First-principles data

Ca2N3V [No. 15], (001) in-plane biaxial strain of +0.75% | DFT (PBEsol) | static dielectric constant ε0: 17.6
FeMn2Pt3 [No. 47] | DFT (PBEsol) (remark: not the ground state) | mass density: 14.88 g/cm³ | mean nearest-neighbour distance: 2.667 Å | unit cell dimension a: 2.781 Å | unit cell dimension b: 3.628 Å | lattice constant c: 8.302 Å | mean bond length between the Pt site and its 12 nearest neighbours: 2.706 Å
LaO7ScSi2 [No. 5], 12 GPa | DFT (PBEsol) | d_max from La to its first coordination shell: 2.496 Å | relative volume change: -9.001 %
HgZnSSe [P3m1] | PBE+D3(BJ) | calculated lowest direct bandgap: 0.440 eV